First-principles data

compound; functional; Al-S bond length to the leaving ligand in the reactant [angstrom]; total Wiberg-Mayer bond index to the leaving ligand; relaxed force constant of the bond that breaks [N/m]; Bader fragment charge of the leaving ligand before dissociation [e]; vertical bond dissociation energy, electronic energy only [kJ/mol]
gas-phase reaction AlEt3(SMe2) → AlEt3 + Me2S; PBE0-D3(BJ); 2.510; 0.46; 54; 0.03; 105